Formula  Symmetry  Case  Method  Remark  Result
Mg2PdIn  F-43m  -  r²SCAN  -  density of states within about 0.2 eV of the Fermi energy 0.233 states/eV per atom; average Fermi velocity 11.70 10⁵ m/s
B2NP  P3m1, trigonal  -  MACE-MPA-0 (machine-learned potential)  -  compression modulus 187 GPa
MgZnTe2  P3m1  -  PET-OMat-S+D3(BJ) (machine-learned potential)  -  volume 31 Å^3/atom
LiPdSi2  Cmcm  -  MACE-MPA-0 (machine-learned potential)  doubtful: it relaxed to a cell whose proportions differ from the given one's by over 8%  lowest q = 0 optical phonon frequency ν_opt (minus sign if imaginary) 61.59 cm⁻¹
HfZrTi2O8  C222, orthorhombic  uniaxial [001] strain of -0.8%  PBEsol  doubtful  directionally averaged hole effective mass (harmonic mean) 2.588 m0
CdB4Ge  Pmmm, orthorhombic  -  MACE-MPA-0 (machine-learned potential)  doubtful: it relaxed to a cell whose proportions differ from the given one's by over 8%  heat of formation 0.5 eV/atom
TiPt2NiSi4  Pm, monoclinic  +2.4% biaxial strain in (010), no Poisson relaxation  PET-OMat-S (machine-learned potential)  -  strain energy 17.01 meV per atom; mean in-plane stress σ∥ (positive = tensile) 7.158 GPa
FeCo2Ni  P4/mmm, tetragonal  under biaxial strain of -0.5% in the (100) plane  revTPSS  -  net spin moment 1.6 μB per atom
FeCoPd  P3m1  -  MACE-MPA-0 (machine-learned potential)  -  volume 13 Å^3/atom
Al2NP  R3m, rhombohedral  [0001]–[1-100] shear strain: +2.25%  PBE+D3(BJ)  -  lowest q = 0 optical phonon frequency ν_opt (minus sign if imaginary) 147.0 cm⁻¹
Ba2TiSnO6  Amm2, orthorhombic  uniaxial [001] strain of +0.8%  PBEsol  -  a 8.041 angstrom; b-axis lattice constant 5.788 angstrom; lattice parameter c 5.862 angstrom; ρ 6.540 g cm⁻³; average nearest-neighbour interatomic distance 2.125 angstrom; minimum distance from O to its nearest neighbors 1.850 angstrom
wurtzite SiGe  P63mc  +2.4% uniaxial strain along [11-20], other dimensions held  GFN1-xTB (tight binding)  -  strain energy 5.231 meV per atom; uniaxial stress (tension positive) 2.949 GPa